Calculated properties

Task: estimate the DD-PBE0 on HSE06 geometries result for the Ga_{As}–N_{As} center in ZB GaAs (charge 0, spin 1, about Cs symmetry, nucleus: As with 4 Ga at 2.44 to 2.56 Å, 3.81 Å from the atom with the most spin, mean of 2 alike) (remark: the ground state is unsure; the isotropic part lacks core polarization).
Answer: Fermi contact hyperfine constant of ⁷⁵As 24.4 MHz and ⁷⁵As anisotropic hyperfine constant b (A∥ = a + 2b) 6.48 MHz